DFT results

1. the reaction AlF2I* → AlF2* + I* on Al/Ni-terminated NiAl(110): RPBE//rev-vdW-DF2 (remark: this method puts whole depositions too far uphill; a bond is so stretched that an adsorbate may be little more than its pieces) ΔrE for separately adsorbed species -0.12 eV
2. hcp Ru (P63/mmc), Nb migration by the vacancy mechanism, path: the lowest for long-range travel, on Ru's site, paired with a vacancy of Ru: RPBE (remark: a rival form or path lies close; the same calculation in PBEsol missed its lab check) lowest principal value of the elastic dipole difference, saddle point minus orientation-averaged ground state (positive = expansive) 0.7 eV, middle principal value of the elastic dipole difference between the transition state and the orientational average of the ground state, positive for expansion 6.2 eV, max. principal value of the migration dipole tensor, transition state minus orientational average of the ground state (> 0 for expansion) 10.1 eV
3. rock-salt TiN (Fm-3m), interstitial B, in the lowest form on its migration path: r²SCAN (remark: a rival form or path lies close; not checked against measurements) P_min, lowest principal value of the elastic dipole tensor Pij (P > 0 for expansion) 10.9 eV, intermediate eigenvalue of the elastic dipole tensor (positive for lattice expansion) 10.9 eV, elastic dipole tensor, max. principal value (> 0 for expansion) 26.8 eV
4. CH2CHCH* dissociation to CH2CHC* + H* at the (111) surface of iridium: rev-vdW-DF2 (remark: this method missed its lab check) Ea from the adsorbed reactant 0.31 eV
5. the gas-phase dissociation BMe2(OSiH3)⁺ → BMe2⁺ + SiH3O: ωB97M-V//ωB97X-D3(BJ) (remark: not checked against measurements) dissociation energy D_0 2.86 eV
6. aqueous oxidation of the Si-Si bond of Si(SiH3)(NH2)(OH)-SiH3 (a cluster model of silicon with nitrogen) by HO2⁻, reactants plus 3 explicit H2O, etchant conc. 1 M, multistep oxidative route: ωB97M-V/SMD//B3LYP-D4 (remark: this method missed its lab check) ΔG‡(25 °C, largest rise from reactants or any earlier minimum) 24.3 kJ mol⁻¹, log10 of the Eyring rate constant per bond (s⁻¹) at 25 °C and 1 M etchant 8.5, per-bond log_10(k_TST/L mol⁻¹ s⁻¹) at 25 °C in the dilute limit 9.1
7. Si/Ti-terminated Ti5Si3(0001) with adsorbed C2H6: optB88-vdW//rev-vdW-DF2 (remark: the same calculation in rev-vdW-DF2 missed its lab check on binding energies; the program warned about an electronic state) harmonic-oscillator adsorption free energy at 10 Pa, 200 °C 0.66 eV, harmonic-oscillator adsorption free energy at 10 Pa, 300 °C 0.87 eV, harmonic-oscillator adsorption free energy at 10 Pa, 400 °C 1.08 eV
8. transition state of the gas-phase reaction Mo(cyclo[CH2CHCHCHCHCHCH])(CO)2 + C6H5OH → MoH(cyclo[CH2CHCHCHCHCHCH])(OC6H5)(CO)2, singlet path; second reactant: a molecular model of a phenolic hydroxyl; surface modeled: an oxidised carbon mask, or a resist: ωB97X-D3(BJ) r(H–O) for the bond being broken 1.45 Å, Mayer bond order of the scissile hydrogen–oxygen bond 0.23, incipient Mo–H bond distance 1.69 Å, Mayer bond order between the bond-forming Mo and H atoms 0.56, incipient Mo–O bond distance 2.19 Å, Mayer bond order between the bond-forming Mo and O atoms 0.41
9. wurtzite GaN (P63mc, #186), niobium-for-gallium substitution: r2SCAN with HSE06 band edges (remark: less sure for a partly filled d or f shell; the host's gap may be too narrow) (2+/+) double donor level above the valence band 2.47 eV, (2+/+) double donor level below the conduction band 0.75 eV, (+/0) donor level above the valence band 3.09 eV, (+/0) donor level below the conduction band 0.12 eV
10. LaGa2 (P6/mmm), r2SCAN structure: r2SCAN+SOC (remark: the lattice has imaginary phonons at 295 K in one or more functionals) average Fermi velocity 5.63 ×10⁵ m/s
11. gaseous HfF(NMe2)3, name: tris(dimethylamido)fluorohafnium: ωB97M-V//ωB97X-D3(BJ) (remark: not checked against measurements) ionisation energy (vertical) 8.10 eV, IP_ad 7.33 eV
12. NO adsorbed on H-terminated Si(100)-(2×1) with one H per dimer atom, associative (non-dissociative) adsorption at 0.85 nm⁻²: r2SCAN+rVV10 (remark: at best metastable, as a reacted form is lower in r2SCAN+rVV10) sum of the net atomic Bader charges over the adsorbate -0.08 e, vacuum-level change caused by the adsorbate 0.03 eV, adsorbate spin magnetic moment from Hirshfeld partitioning (absolute value) 0.94 μB